According to DFT (r2SCAN), Au$_3$SiTe$_4$ (I$\bar{4}$2m) has a DOS near E$_F$ (about ±0.2 eV) of 0.469 states/eV per atom.